DFT results

formula & case & theory & shortest bond distance around Ag at the energetically preferred domain-wall site [angstrom] & Bader charge of Ag at its most stable site at the domain wall [e] & min. Ag bond length (preferred domain) [angstrom] & QTAIM (Bader) net charge of Ag in its favored domain [e] \\
\hline
Li-site Ag at the (11-20) 180° domain boundary in R3c LiNbO3 & for the Y wall, with a charge-0 defect at (0.25, 0.25, 0.25) in rhombohedral coordinates of the non-polar parent and a wall defect density of 1 per 82 Å² & r2SCAN+rVV10 & 2.16 & 0.68 & 2.18 & 0.68 \\